Computed values

Within RPBE//rev-vdW-DF2, the surface step AlH3(N(CH3)3)* → H* + AlH2(N(CH3)3)* on F-precovered Ru(0001) (11.8 F per nm²) (1.02 nm² cell) (remark: the saddle has no imaginary mode on a rigid slab; any barrier to entering the layer is left out; the saddle is mainly another motion than the bond's breaking) is found to have an energy of the activated complex relative to the reactant in the gas phase of -3.09 eV.
An Ir_C center in cubic diamond (carbon) (net spin 1 μB at charge 0 and 0 μB at charge -1) was studied in hybrid DFT (HSE06), where its (0/−1) acceptor level above the valence band equals 4.30 eV and its (0/−1) acceptor level below the conduction band equals 0.99 eV.
Within DFT (r2SCAN), an H atom (neighbours In at 1.90 Å (which has 5 O), In at 1.94 Å (5 O); nearest O at 2.50 and 2.58 Å) at an O vacancy holding one H (charge +1; as H on metal; the missing O was bonded to 2 In and 2 Zn; nearest metals Zn at 1.9 Å, In at 2.0 Å, Zn at 2.3 Å, In at 2.4 Å and Zn at 3.3 Å) in amorphous indium-zinc oxide (1:2 In:Zn) (remark: such values missed their lab check, which had only other elements; a learned potential made the glass) is found to have a C_Q(²H) of 0.064 MHz and an asymmetry parameter η of the electric field gradient tensor of 0.09.
An ordered monolayer of the carboxylic acid C12H24O3 (R-COOH → RCOO* + H*, R = 11-hydroxyundecyl, H* on a surface anion) on bare monoclinic HfO2(001) (3.79 molecules per nm², 1 per cell) was studied in optB88-vdW on rev-vdW-DF2 geometries (remark: not checked against measurements; the surface may rebuild to a lower form; includes a rearrangement of the surface), where its monolayer formation energy per molecule from the uncoated substrate and the vapor (negative values favorable) equals -3.82 eV.
Within one-shot HSE06 on r²SCAN+rVV10 orbitals and geometries, a substrate-free Hf0.5Zr0.5O2 film with a thickness of 6 cation layers, cut parallel to the (100) plane of the polar Pca21 crystal (polar axis c, Hf and Zr in alternate planes, 1×2 cell, bare, doped with 1 Mg for Hf and 1 O vacancy per 51 Å² cell, dopants in the middle layers) (remark: not checked against measurements; the doped film is only metastable; the k-mesh can miss a band edge) is found to have an IE on the side of the slab with the higher vacuum level before doping of 8.34 eV, a vacuum level minus VBM at the face whose vacuum level was lower before doping of 8.40 eV, an EA at the face with the higher vacuum level prior to doping of 2.97 eV, a χ, face with the lower vacuum level pre-doping of 3.04 eV and a theoretical Eg (counting any surface states) of 5.36 eV.
Within PW6B95-D3(BJ)//ωB97X-D3(BJ), the gas-phase protolysis Rh(Me-amd)(CO)2 + PH3 → Rh(PH2)(CO)2 + HMe-amd (HMe-amd: N,N'-dimethylacetamidine, Me-amd: N,N'-dimethylacetamidinate) (remark: the same calculation in ωB97M-V missed its lab check on activation energies; the saddle lies below the separated products) is found to have an enthalpy of activation at 298 K (singlet pathway, from separated reactants) of 33.8 kJ/mol.
Within r²SCAN+rVV10, a shorted capacitor of wurtzite Al0.67Sc0.33N (0001) between Ti-ended TiN(111) electrodes (8 cation planes thick, ordered alloy with zigzag chains of the rarer cation, rock-salt TiN strained to fit the film, abrupt single-domain model, polarized from bottom to top, with one added H atom in the layer of cation plane 3 from the bottom, one per 55 Å², neutral cell, planes counted from the interface that the polarization points away from) (remark: not checked against measurements; the electrode is strained by up to 5.6%) is found to have a plane-resolved DOS at E = EF in cation plane no. 1 of 0.051 per eV per cation, a plane-resolved DOS at E = EF in cation plane no. 2 of 0.012 per eV per cation, a plane-resolved DOS at E = EF in cation plane no. 3 of 0.0017 per eV per cation, a plane-resolved DOS at E = EF in cation plane no. 4 of 0.00016 per eV per cation, a plane-resolved DOS at E = EF in cation plane no. 5 of 0.00018 per eV per cation and a plane-resolved DOS at E = EF in cation plane no. 6 of 0.00085 per eV per cation.
An O atom (bonded to 3 In and 1 Ga; 3.90 Å from the defect) at interstitial H (charge -1; as a hydroxyl; nearest metals Ga at 2.6 Å, In at 2.7 Å, In at 2.7 Å, Zn at 2.8 Å and Zn at 2.8 Å) in amorphous In-Ga-Zn oxide (In:Ga:Zn = 3:1:2) was studied in DFT (r2SCAN) (remark: not checked against measurements; a learned potential made the glass; metals trap two of the electrons, and in HSE06 such forms are almost never as stable as charge +1; includes a lasting rearrangement of the glass; without the cell's charged background, about 0.2 eV higher per unit of positive charge; with the core hole its sign may differ), where its O 1s binding energy shift in the initial-state approximation, relative to the O mean in the pristine film equals -0.18 eV and its initial-state O 1s core-level binding energy shift relative to the same atom in the defect-free structure equals -0.20 eV.
Within HSE06 ΔSCF on r²SCAN+rVV10 geometries, a C atom (in C8H18N2Ni; bonded to 2 N and C) of the adsorbed product of the step Si-H* + Ni(iPr-amd)2 → Si-Ni(iPr-amd)* + HiPr-amd (iPr-amd = N,N'-diisopropylacetamidinato) on Si(100)-(2×1), with one H on each dimer atom (coverage 0.85 per nm²) (remark: not checked against measurements; the product may have lower forms; less sure, as electrons probably drifted into a level that the hole pulls down) is found to have a C 1s core-level shift with respect to C bound to 4 H atoms in gaseous CH4 of 0.55 eV.
A surface O atom (bonded to Si, and to Si of the adsorbate; 0.4 Å below the adsorbate-free surface's top heavy atom) beside the adsorbed product of the step O-SiHMe(OEt)* + H2O → O-SiHMe(OH)* + EtOH (earlier: SiHMe(OEt)2 binds at O-H and loses OEt as EtOH) on OH-terminated amorphous SiO2 (4.1 OH nm⁻²) (coverage 0.69 per nm²) was studied in HSE06 ΔSCF on r²SCAN+rVV10 geometries (remark: its lab check passed, but had no case like this; one small patch, and a learned potential made the glass; the surface is metastable, as it has a lower form; the product may have lower forms), where its O 1s BE (vs. E_vac of the adsorbate-free surface, one-point calibration to experiment) equals 537.92 eV and its O 1s relative binding energy (substrate line set to zero) equals -0.25 eV.
Within DFT (r2SCAN), zinc on the silicon site near the interface of a-SiO2 on a-InGaZnO4 (1.1 Å into the amorphous SiO2 from interface 1, at a site bonded to 4 O) (remark: one site in one model; one charge is only metastable; includes a wider rearrangement of the stack; involves a charge at which the stack's own anions bond to each other; not converged with the cell's size; the same calculation in HSE06 missed its lab check) is found to have an Et − Ev (+1/0), a-InGaZnO4 of -0.02 eV.
Within PBEsol on r²SCAN geometries, a W_Os center in AlOs in Pm-3m (rich limits set by the pure elements or spontaneous vacancies, ignoring other compounds) (remark: not checked against measurements; may not be converged with the cell's size) is found to have a heat of solution of bulk tungsten at the Os-rich limit of 1.11 eV and a heat of solution of bulk tungsten at the Al-rich limit of 0.40 eV.